Calculated properties

Q: What does rev-vdW-DF2 give for Mo(CH2CHCH2)(CO)* dissociation into Mo(CO)* and CH2CHCH2* on Mo(110)?
A: The stretched Mo-C bond length in the TS geometry (bond breaking) is 2.90 Å, the TS imaginary mode frequency with a frozen slab (absolute value) is 111 cm-1, the net Bader charge on the adsorbate in the activated complex is -1.82 e and the change in forward activation energy on including zero-point energy is -0.04 eV.